DFT results

transition-state theory on rev-vdW-DF2//r²SCAN+rVV10 run on amorphous HfO2 film surface with an areal OH density of 6.7/nm², reaction Hf(NO3)4 → Hf(NO3)3* + NO3* at a full inhibitor layer of aniline (bound by aniline + OH* → C6H6N* + H2O; 4.2 per nm²), 1.19 nm² cell, gas at 10 Pa (remark: not checked against measurements; a higher saddle may lie on the way; from a constrained structure, not a true saddle; one patch of a glass that a learned potential made; other bonds change too; the product can fall back, so it assumes a further step that takes 1 s; with estimated vibrations) finished: common logarithm of the net per-site reaction rate in s⁻¹ at 150 °C, competition from other reactions ignored = -35.4, common logarithm of the net per-site reaction rate in s⁻¹ at 250 °C, competition from other reactions ignored = -31.7, common logarithm of the net per-site reaction rate in s⁻¹ at 350 °C, competition from other reactions ignored = -29.2
optB88-vdW//r²SCAN+rVV10 run on TiN (100), bare, reaction [C6H5S]* + MoCl5 → Cl* + [C6H5S]MoCl4* at a full inhibitor layer of benzenethiol (bound by PhSH → C6H5S* + ½ H2; 2.8 per nm²), 1.78 nm² cell (remark: not checked against measurements; in the adsorbed product the ligand only bridges to the surface) finished: final-state energy with products adsorbed, relative to reactants at infinite separation = -2.62 eV
transition-state theory on rev-vdW-DF2//r²SCAN+rVV10 run on (101) surface of α-cristobalite SiO2 with an areal chlorine density of 4.9 nm⁻², reaction MoOCl4 → MoOCl4* (with its Mo=O added across a bond of the surface's Si, which opens), 1.63 nm² cell, gas at 10 Pa (remark: this method missed its lab check on sticking probabilities; with estimated vibrations) finished: log10[k(250 °C)/s⁻¹] for the adsorbed precursor state reacting = -9.9